First-principles data

Task: estimate the PBEsol result for SnAs2Te4 (I-4m2).
Answer: formation energy from the elements 0.04 eV atom⁻¹

Task: estimate the PBE result for Zn2HgPAs (P4mm) (remark: doubtful).
Answer: mean nearest-neighbour distance 2.559 Å, lattice parameter a 3.977 Å, lattice parameter c 7.082 Å and avg. NN distance at the Hg site (9 neighbors) 3.207 Å